AgCuIn4 in Fmmm, Pt substituting for Cu, 1 in 4 by DFT-r2SCAN => substitution energy -1.51 eV
rhombohedral ZrInSeS in R3m, (11-20) face, 5.4 Å slab by DFT-r2SCAN => density of states within about 0.2 eV of the Fermi level 0.264 states/eV per atom
rhombohedral As2SSe2 in R-3m, 2D form, 3L by TM => electron affinity 4.46 eV
2H-WS2 in P63/mmc, La substituting for W, 1 in 8 by r2SCAN+rVV10 => substitution energy 2.88 eV